DFT results

| formula | system | theory | remark | Bader charge on the attacked As atom [e] | atoms-in-molecules (AIM) net charge of the leaving arsenic [e] | Bader charge of the oxygen from the molecule [e] | partial charge (Bader) on the transferred H [e] |
|---|---|---|---|---|---|---|---|
| amorphous As2Se3 | reaction As-As + H2O → As-OH + H-As of one molecule with one As-As bond, at one 2.52 Å bond picked for a low transition state, with the attacked As bonded to 2 Se and 1 As, and the leaving As to 2 Se and 1 As at angles of 86° and 96° to the bond, at the transition state | r2SCAN+rVV10 | a learned potential made the glass; other bonds change too; the highest of 2 saddles | 0.84 | 0.16 | -1.15 | 0.35 |